First-principles data

- Pca2_1 HfO₂ (001) slab in vacuum (4 cation layers), polarized along c, with OH⁻ and H⁺ bound to the positive and negative surfaces respectively, each at a coverage of 1 per 26 Å²: one-shot HSE06 on r2SCAN+rVV10 orbitals and geometries (remark: not checked against measurements; rough, as the bare film leaves this phase) energy change from the bare film (per pair of charges put on the faces, taking up H2O, negative if favorable) -0.567 eV
- a free-standing (001) film of 4 cation layers cut from polar orthorhombic (Pca21) ZrO2, polar axis c, with 1 × (OH⁻ added on the positive face and H⁺ added on the negative face) per 27 Å² cell: one-shot HSE06 on r2SCAN+rVV10 orbitals and geometries (remark: not checked against measurements; rough, as the bare film leaves this phase) energy change from the bare film (per pair of charges put on the faces, taking up H2O, negative if favorable) -0.517 eV
- Pca2_1 Hf₀.₅Zr₀.₅O₂ (001) slab in vacuum (6 cation layers), polar along c, Hf and Zr ordered in alternate layers, positive face with 4 adsorbed H₂O minus 1 H⁺, negative face with 4 adsorbed H₂O plus 1 H⁺, all per 26 Å²: r2SCAN on r2SCAN+rVV10 geometries (remark: not checked against measurements; rough, as the bare film leaves this phase) energy change from the bare film (per cell, taking up H2O, negative if favorable) -8.516 eV